Mg2CdZnO4 (P3m1) (+1.2% biaxial strain in the (0001) plane) was studied in optPBE-vdW, where its hole mass (harmonic mean over directions) equals 1.034 m_e, its energy relative to the unstrained cell equals 1.718 meV/atom and its mean in-plane stress, positive in tension equals 1.818 GPa.
Within r2SCAN+D3(BJ)+SOC, C6H3Cl3 (C2/c) is found to have a hole mass (harmonic mean over directions) of 1.976 m_e.
Within TASK, KLa2NbO6 (R3) (remark: doubtful) is found to have a hole mass (harmonic mean over directions) of 3.869 m_e.
MgHgCdS3 (P3m1) was studied in WC, where its hole mass (harmonic mean over directions) equals 0.249 m_e.
Within r²SCAN, double perovskite Ca3WO6 (+1.5% biaxial strain in the (100) plane) (remark: doubtful) is found to have a hole mass (harmonic mean over directions) of 4.300 m_e.
Within r²SCAN, BeMg2SSe2 (Imm2) (remark: doubtful) is found to have a hole mass (harmonic mean over directions) of 0.589 m_e.
Within r²SCAN, pyrite-type SnO2 (+3.38% shear strain between [110] and [001]) (remark: doubtful) is found to have a hole mass (harmonic mean over directions) of 2.264 m_e.
Within r²SCAN, Cs3SO4Br (P-43m) (remark: doubtful) is found to have a hole mass (harmonic mean over directions) of 7.712 m_e.
Within r²SCAN, Be3ZnS3Te (Pm) is found to have a hole mass (harmonic mean over directions) of 0.350 m_e and a median energy of the optical transitions of 6.771 eV.
SnS2 (Fd-3m) (+3.6% shear strain between [001] and [110]) was studied in GGA-PBEsol, where its hole mass (harmonic mean over directions) equals 0.764 m_e, its energy relative to the unstrained cell equals 3.255 meV/atom and its shear stress equals 1.252 GPa.
Within LDA, Cs2BaPb2Te4 (C2/m) (+3.6% shear strain between [001] and [010]) (remark: doubtful) is found to have a hole mass (harmonic mean over directions) of 0.913 m_e.
ScAsS4 (I-4) was studied in LDA, where its hole mass (harmonic mean over directions) equals 0.740 m_e.
YCr2AlO6 (R3) was studied in GGA-PBEsol (remark: doubtful), where its hole mass (harmonic mean over directions) equals 4.391 m_e.
MgIn2ZrN4 (Pmm2) was studied in LDA, where its hole mass (harmonic mean over directions) equals 0.705 m_e.
Li9NTe3 (Pm-3m) was studied in r²SCAN, where its hole mass (harmonic mean over directions) equals 0.548 m_e and its median energy of the optical transitions equals 5.762 eV.
C13H16Ru (P2_12_12_1) (at 4 GPa) was studied in vdW-DF-cx (remark: doubtful), where its hole mass (harmonic mean over directions) equals 8.961 m_e.
CdZrN2 (P3m1) (on the lattice of ZnZrN2) was studied in BLYP, where its hole mass (harmonic mean over directions) equals 0.473 m_e.
Ag2CdSiS2Se2 (C2) (-0.8% uniaxial strain along [010]) was studied in GGA-PBEsol, where its hole mass (harmonic mean over directions) equals 0.978 m_e, its energy relative to the unstrained cell equals 0.145 meV/atom and its uniaxial stress, positive in tension equals -0.229 GPa.
CaGe2S3 (I4/mmm) (on the lattice of CaSn2S3) was studied in GGA-PBEsol, where its hole mass (harmonic mean over directions) equals 0.165 m_e.
Bi7SbSe12 (Pm) was studied in r2SCAN+rVV10, where its hole mass (harmonic mean over directions) equals 1.326 m_e.
Within r2SCAN+D4, C12H10CuN12 (P-1) (-1.5% biaxial strain in the (001) plane) (remark: doubtful) is found to have a hole mass (harmonic mean over directions) of 4.059 m_e.
Within r²SCAN, Ca2SiS4 (P2_1/m) (on the lattice of Sr2SiS4) (remark: doubtful) is found to have a hole mass (harmonic mean over directions) of 0.957 m_e.
Within LDA, KCaHgSb (P-43m) (on the lattice of KBaHgSb) (remark: doubtful) is found to have a hole mass (harmonic mean over directions) of 0.370 m_e.
Within r²SCAN, InGa3Al4N8 (P3m1) (at 6 GPa) is found to have a hole mass (harmonic mean over directions) of 0.830 m_e.